First-principles data

Within r2SCAN molecular dynamics, the recoil ejection of F from the surface of F-modified Cl-Si(111) (originally one Cl on each top Si, 5.2 F/nm² in place of Cl) (kick along the outward normal to the F atom, which has 1 F-Si bond to the surface and lies 0.45 Å below the highest atom, 1.15 nm² cell at 0 K, one trajectory after a recoil of 6.719 eV) is found to have a maximum attractive force on the departing F atom of 4.30 eV/Å, a fluorine height increase Δh at peak force of 0.45 angstrom, an angle between the flight direction and the surface normal as the F comes clear of 1 °, a kinetic energy of F parallel to the surface at the moment of escape of 0.00 eV, an Ek(slab) when the F gets clear of the surface of 0.26 eV and a maximum atomic displacement in the slab as the F atom clears the surface of 0.56 angstrom. Within r2SCAN+SOC + Boltzmann transport with a constant relaxation time, A15 Mo3Ir (r2SCAN structure) (remark: the same calculation in r2SCAN missed its lab check on Hall coefficients for a constant mean free path; the lattice has imaginary phonons at 295 K in one or more functionals; the mean Hall coefficient's sign depends on the scattering that is assumed) is found to have an ordinary Hall coefficient R0 in the weak-field limit at 295 K (negative for electron-like carriers) of -1.13 ×10⁻¹⁰ m³/C. Within DFT-HSE06, an O vacancy near the interface of amorphous Hf0.5Zr0.5O2 on amorphous SiO2 (2.7 Å into the amorphous Hf0.5Zr0.5O2 from interface 1, at a site bonded to 2 Hf + 1 Zr) (remark: one site in one model) is found to have a net magnetic moment (spin only) in charge state +2 of 0.00 Bohr magnetons and a shortest distance between neighboring atoms across the vacancy, Zr-Hf, charge state +2 of 3.42 angstrom. gaseous Pt(MeCp)Me (name: methyl(methylcyclopentadienyl)platinum) was studied in ωB97X-D3(BJ) (remark: a ground state's spin is unsure), where its shortest distance from the central platinum atom to a ligand carbon atom equals 2.018 angstrom, its maximum centre-to-ligand Pt–C distance equals 2.800 angstrom and its C-Pt-MeCp angle equals 141 degrees.